First-principles data

With optB88-vdW//rev-vdW-DF2, we obtain for CH3C(CH2)O(ads) → CH3CCH2(ads) + O(ads) on the Mo(110) surface (remark: not checked against measurements) an energy change of the surface reaction, each species adsorbed on its own of -1.49 eV. Calculations on the dissociation of adsorbed AlH2(CH3O) into adsorbed AlH2 and CH3O on the Al-terminated Al3Ta(110) surface with r2SCAN+rVV10//rev-vdW-DF2 (remark: this method puts whole depositions too far uphill) yield an energy change of the surface reaction, each species adsorbed on its own of 0.72 eV. With rev-vdW-DF2//r2SCAN+rVV10, we obtain for the reaction [C2H3O2]* + Ru(dmbd)(CO)3 → [C2H3O2]Ru(dmbd)(CO)2* + CO (Ru(dmbd)(CO)3 = tricarbonyl(2,3-dimethylbutadiene)ruthenium) at a full inhibitor layer of acetic acid (bound by AcOH → C2H3O2* + ½ H2; 6.7 per nm²) on clean copper (111) surface (simulation cell cross-section 1.48 nm²) (remark: not checked against measurements) a ΔE_rxn (separated reactants → adsorbed products) of 1.17 eV and an overall reaction energy, separated reactants to separated products of 1.29 eV. Calculations on the reaction CH3* + H* → CH4(g) (recombinative desorption) at the two atoms of one dimer (In-CH3 and P-H) on otherwise clean mixed-dimer InP(001)-(2×4) surface (periodic surface cell, 2.77 nm²) with HSE06-D3(BJ)//r2SCAN+rVV10 (remark: not checked against measurements) yield a ΔE_rxn (separated products) of -0.08 eV, a reaction energy to the adsorbed products, before desorption of -0.21 eV and a desorption energy of the gas-phase product of 0.13 eV. Calculations on the ligand transfer O* + NbF5 → O-NbF4* + F*, which hands F to a top Ga atom (originally bonded to 3 O) on bare β-Ga2O3(010) (1.37 nm² cell) with HSE06-D3(BJ)//r2SCAN+rVV10 (remark: not checked against measurements; the surface is metastable, as it has a lower form) yield a reaction energy ΔEr from the isolated reactants to the product of -4.42 eV. Calculations on Rh(C2H4)(PF3)2* → Rh(PF3)2* + C2H4* on Al/Rh-terminated RhAl(110) with rev-vdW-DF2 (remark: this method puts whole depositions too far uphill) yield an energy change of the surface reaction, each species adsorbed on its own of -0.58 eV. With RPBE//rev-vdW-DF2, we obtain for the reaction MoNI3* → MoI3* + N* on Mo/N-terminated β-Mo2N(001) (remark: this method puts whole depositions too far uphill; the program warned about an electronic state) an energy change of the surface reaction, each species adsorbed on its own of 0.56 eV. With rev-vdW-DF2, we obtain for CH2(ads) → CH(ads) + H(ads) on the Ir(111) surface (remark: not checked against measurements) an energy change of the surface reaction, each species adsorbed on its own of -0.74 eV. Calculations on the surface step H2O* + F* ⟶ HF* + OH* on tetragonal WSi2(112) terminated by Si with RPBE//rev-vdW-DF2 (remark: not checked against measurements) yield an energy change of the surface reaction, each species adsorbed on its own of 0.49 eV. With RPBE//rev-vdW-DF2, we obtain for the surface reaction O3_ads → O2_ads + O_ads on Ru(0001) with 9.8 × 10¹⁴ cm⁻² of preadsorbed O (cell cross-section 1.02 nm^2) (remark: not checked against measurements; an adsorbed state may be short-lived; it may split as it lands) an energy change of the surface reaction, each species adsorbed on its own of -2.01 eV. With r2SCAN+rVV10, we obtain for the reaction Hf(NMe2)4 → C8H23HfN4* + H* (by C-H scission, on the surface's metal atoms; Hf(NMe2)4 = tetrakis(dimethylamido)hafnium) at a full inhibitor layer of butanal (bound by butanal → C4H7O* + ½ H2; 5.6 per nm²), less one molecule per cell, on bare TiN(100) (1.78 nm² cell) (remark: not checked against measurements) a ΔE_rxn (separated reactants → adsorbed products) of 1.41 eV. Calculations on the reaction of Ti(N(CH3)2)2Cl2* with AlH2* to give Ti(N(CH3)2)2Cl* and AlH2Cl* on Al-terminated γ-TiAl(110) with r2SCAN+rVV10//rev-vdW-DF2 (remark: this method puts whole depositions too far uphill; a bond is so stretched that an adsorbate may be little more than its pieces; the slab's lower magnetic state isn't used) yield an energy change of the surface reaction, each species adsorbed on its own of -0.25 eV. Calculations on the reaction Ir(EtCp)(cod)* → Ir(cyclo[CH2CH2CHCHCH2CHCHCH])(EtCp)* + H* on Al/Ir-terminated IrAl(110) (cod: 1,5-cyclooctadiene) with rev-vdW-DF2 (remark: this method puts whole depositions too far uphill) yield an energy change of the surface reaction, each species adsorbed on its own of -1.50 eV. With optB88-vdW//r2SCAN+rVV10, we obtain for the reaction [C4H10O3Si]H* + MoO2Cl2 → [C4H10O3Si]MoO2Cl* + HCl at a full inhibitor layer of butyltrihydroxysilane (bound by Si(nBu)(OH)3 + OH* → SiC4H11O3* + H2O; 3.6 per nm²), less one molecule per cell, on amorphous Al2O3 with 7.2 OH per nm² (1.11 nm² cell) (remark: not checked against measurements; one patch of a glass that a learned potential made; the reference layer relaxed to a lower form; the separated products may be too high; the slab has a lower form) an overall reaction energy, separated reactants to separated products of 0.01 eV. With r2SCAN+rVV10//rev-vdW-DF2, we obtain for the reaction MoO2Cl2* + H* → MoO2Cl* + HCl* on Mo/Si-terminated tetragonal MoSi2(110) (remark: this method puts whole depositions too far uphill) an energy change of the surface reaction, each species adsorbed on its own of 1.31 eV. With HSE06-D3(BJ)//r2SCAN+rVV10, we obtain for the reaction Ru(dmbd)(CO)3 → RuC9H10O3(NH2)* (in which the surface's Si-N bond parts, with what it took from the surface in brackets; Ru(dmbd)(CO)3 = tricarbonyl(2,3-dimethylbutadiene)ruthenium) on a-Si3N4 slab terminated by NH2 (4.3 nm⁻²) and NH (4.3 nm⁻²) (simulation cell cross-section 1.16 nm²) (remark: not checked against measurements; its edge-sharing tetrahedra may be unusually reactive; one patch of a glass that a learned potential made; the slab has a lower form) a ΔE_rxn (separated reactants → adsorbed products) of -0.71 eV. Calculations on CH2NH* → CH2* + NH* on Al/Sc-terminated Al3Sc(111) with rev-vdW-DF2 (remark: not checked against measurements) yield an energy change of the surface reaction, each species adsorbed on its own of -1.10 eV. With r2SCAN+rVV10, we obtain for the reaction HfCp2Cl2 → Hf(C5H5)2Cl* + Cl* (HfCp2Cl2 = dichlorobis(cyclopentadienyl)hafnium) at a full inhibitor layer of bis(dimethylamino)dimethylsilane (bound by SiMe2(NMe2)2 → SiC4H12N* + C2H6N*; 1.3 per nm²) on clean tungsten (110) surface (simulation cell cross-section 1.48 nm²) (remark: not checked against measurements; a product has no bond to the surface, and might desorb; the inhibitors move aside, over an unknown barrier) a ΔE_rxn (separated reactants → adsorbed products) of 0.47 eV. With HSE06-D3(BJ)//r2SCAN+rVV10 with a CCSD(T) cluster correction, we obtain for the etch step (*Si)Si(OH)3 + H2O(g) → *SiH + Si(OH)4(g) (H2O breaking the last Si-Si back bond; once the site has reacted with 2 H2O) on Si0.5Ge0.5(100)-2×1 with one H saturating the dangling bond of each dimer atom (Si site with initial bond lengths Si–O 1.63, 1.64, 1.65 Å and Si–Si 2.36 Å, 2.36 Å bond cleaved, 1.22 nm² cell) (remark: not checked against measurements; may include the relief of strain in an etched pit; one random arrangement of the alloy) an overall reaction energy (isolated reactants to isolated products) of -1.14 eV, an energy change on forming the adsorbed products from the separated reactants of -1.61 eV and a desorption energy E_des of the volatile product of 0.46 eV. Calculations on the reaction Si-O + H2 → Si-H + H-O of one molecule with one Si-O bond in amorphous Si2N2O network (lowest obtained in a survey of bonds of the same type) with r2SCAN on r2SCAN+rVV10 geometries (remark: the same calculation in r2SCAN+rVV10 missed its lab check on reaction energies; a learned potential made the glass) yield a net reaction energy E_rxn (reference: molecule in vacuum and empty glass matrix, negative values favorable) of 0.04 eV. With r2SCAN+rVV10//rev-vdW-DF2, we obtain for adsorbed Ru(CH3)F4 + adsorbed H → adsorbed RuF4 + adsorbed CH4 on Al-terminated RuAl(100) (remark: this method puts whole depositions too far uphill) an energy change of the surface reaction, each species adsorbed on its own of -0.47 eV. With optB88-vdW//rev-vdW-DF2, we obtain for the reaction Al(Me-amd)* → Al* + Me-amd* on Al/Co-terminated CoAl(110) (Me-amd: N,N'-dimethylacetamidinate) (remark: this method puts whole depositions too far uphill) an energy change of the surface reaction, each species adsorbed on its own of 0.68 eV. With RPBE//rev-vdW-DF2, we obtain for the reaction SiH3I* → SiH2I* + H* on Si-terminated ZrSi2(021) (axes c < a < b) (remark: not checked against measurements) an energy change of the surface reaction, each species adsorbed on its own of -1.12 eV. Calculations on the reaction O-H* + Ru(tmm)(CO)3 → O-Ru(CO)3(tmm·H)* (Ru(tmm)(CO)3 = tricarbonyl(trimethylenemethane)ruthenium) at a full inhibitor layer of CF3COOH (bound by CF3COOH + OH* → C2O2F3* + H2O; 3.4 per nm²) on amorphous SiO2 with 4.1 OH per nm² (1.45 nm² cell) with rev-vdW-DF2//r2SCAN+rVV10 (remark: not checked against measurements; one patch of a glass that a learned potential made; the slab has a lower form) yield a ΔE_rxn (separated reactants → adsorbed products) of 1.16 eV.